Calculated properties

Compound; Symmetry; System; Method; Remark; Result
Al_Mo point defect in suspended monolayer 2H-MoTe2; -; -; rev-vdW-DF2; such values missed their lab check; "(0/+1) CTL above the VBM -0.16 eV; (0/+1) CTL below the CBM 1.27 eV; (+1/0) charge transition level relative to the vacuum level -5.24 eV; (−1/0) CTL above the VBM 0.60 eV; (−1/0) CTL below the CBM 0.50 eV; (0/-1) charge transition level relative to the vacuum level -4.48 eV"
excess Cu atom in non-crystalline Ta2O5; -; q = +1, EF = Eg/2 above the VBM, average of the lowest-energy sites of all cells; DD-PBE0 on r²SCAN geometries; "not checked against measurements; a learned potential made the glass"; insertion energy relative to an isolated Cu atom -3.27 eV
Si nitride Si-N bond cleavage by HF + H3O⁺ (Si(NH2)3-NHSiH3 cluster, water as solvent); -; 1 M pre-complexed etchant, +3 explicit H2O, associative route; ωB97M-V/SMD//B3LYP-D4; this method missed its lab check; "ΔE_elec of the adduct intermediate Int3 vs. separated reactants -253.0 kJ mol⁻¹; electronic energy ΔE of transition state 4 (H transfer) with respect to the free reactants -205.9 kJ mol⁻¹; electronic energy of the fourth intermediate (an adduct) with respect to the isolated reactants -206.8 kJ mol⁻¹; electronic energy of the fifth transition state relative to the separated reactants (H transfer) -194.7 kJ/mol; electronic energy of the 5th intermediate (adduct) minus the sum of the electronic energies of the isolated reactants -221.7 kJ mol⁻¹; electronic energy of the sixth transition state relative to the separated reactants (Si-N breaks) -193.6 kJ/mol"
Si(100) (2×1) reconstructed surface with every dimer atom capped by one H; -; reaction Si-H* + SiH3Cl → Si-Cl* + SiH4, 1.18 nm² supercell; optB88-vdW//r²SCAN+rVV10; r2SCAN+rVV10 missed its lab check on barriers; "activation barrier relative to the adsorbed state 1.64 eV; TS energy relative to separated reactants 1.30 eV"
HCl adsorbed on the clean Ni(111) surface; -; undissociated, 1.20 molecules/nm²; rev-vdW-DF2; at best metastable, as a reacted form is lower in r2SCAN+rVV10; shortest Cl_ads–Ni_surf bond distance 2.56 Å
electron-impact dissociative attachment of ClF4 gas forming ClF3 and F⁻; -; -; PBE0-D3(BJ)//ωB97X-D3(BJ); not checked against measurements; thermodynamic threshold (T = 0 K) -2.48 eV
α-AlF3(01-12) at the hexacoordinated surface site; -; ligand transfer F* + Hacac → acac* + HF, which hands acac to a top Al atom (originally bonded to 6 F), 1.92 nm² surface cell; r²SCAN+rVV10; not checked against measurements; "energy of adsorption before the reaction step (negative if bound) -2.41 eV; energy of the adsorbed product state with respect to the separated reactants -2.38 eV; energy of reaction from isolated reactants to desorbed products, with the surface in its most stable structure found -1.25 eV"
an O vacancy near the interface of amorphous Al2O3 on amorphous In3GaZn2O8; -; 0.6 Å into the amorphous In3GaZn2O8 from interface 2, total charge +1, reaction: H in the O vacancy → the vacancy + H on a nearby anion; r²SCAN + transition-state theory with a kT/h prefactor; "one path at one site in one model; not checked against measurements"; "log10 of the ZPE-corrected forward rate constant in s⁻¹ at 125 °C -5.3; log10 of the ZPE-corrected forward rate constant in s⁻¹ at 400 °C 2.4"
Al2Ti; Cmmm, orthorhombic; (110) top surface, in-plane current perpendicular to [001], single crystal, fully diffuse surfaces, setting with a < b; r²SCAN + a Boltzmann size-effect model; "not checked against measurements; its bulk resistivity comes from a calculation that missed its lab check"; "resistivity of a 5 nm wide square wire at 295 K 60.8 μΩ-cm; resistivity of a 10 nm wide square wire at 295 K 37.9 μΩ-cm; resistivity of a 20 nm wide square wire at 295 K 26.5 μΩ-cm"
amorphous carbon-doped silicon oxide (SiCOH) with a methyl/Si molar ratio of one third (represented by Si30C10O55H30); -; reaction Si-CH3 + NH3 → Si-NH2 + CH4 of one molecule with one Si-CH3 bond, lowest among the bonds of this kind examined; r²SCAN+rVV10; "this method missed its lab check on reaction energies; the glass is a bond-switching model"; reaction energy E_rxn (w.r.t. the isolated molecule and bare glass, by-product outgassed, negative if downhill) -0.86 eV
gaseous NbBr4; -; -; PBE0-D3(BJ); -; "Nb-Br bond length (central atom to ligand) 2.410 Å; q(Nb) of the central atom, IAO 1.01 e; Q_Bader of the central Nb 1.91 e"
bilayer of MoSSe (S-Mo-Se from the bottom) in AbA BaB stacking; -; atomic planes listed from the bottom, A/B/C for anions and a/b/c for cations; rev-vdW-DF2 with spin-orbit coupling; not checked against measurements; computed Eg 0.87 eV